Simulation summary

r2SCAN ΔSCF predicts that a Ga atom (with a share of the trapped electrons; neighbours O at 1.90, 1.91 and 2.06 Å; nearest metal Zn at 2.50 Å; 1.68 Å from the defect) at an O vacancy (charge 0; the missing O was bonded to 2 Ga and 1 Zn; nearest metals Zn at 1.4 Å, Ga at 1.7 Å, Ga at 2.8 Å, Ga at 3.6 Å and In at 3.7 Å) in a-InGaZnO4 (low density, 5.24 g/cc) (remark: not checked against measurements; a learned potential made the glass) has a core-level Ga 2p binding-energy shift (relative to its element's mean in the defect-free film) of -0.35 eV.
r2SCAN ΔSCF gives a Ga atom (neighbours O at 1.80, 1.83 and 1.86 Å; H at 1.70 Å; nearest metal Ga at 3.18 Å; 1.7 Å from the defect) at an O vacancy holding two H (charge +2; as one H on metal and a hydroxyl; the missing O was bonded to 1 In and 2 Ga; nearest metals Ga at 1.8 Å, Ga at 1.9 Å, In at 2.4 Å, Ga at 3.4 Å and In at 3.8 Å) in amorphous indium-gallium oxide (1:1 In:Ga) (remark: not checked against measurements; a learned potential made the glass; without the cell's charged background, about 0.2 eV higher per unit of positive charge) a core-level Ga 2p binding-energy shift (relative to its element's mean in the defect-free film) of 0.78 eV.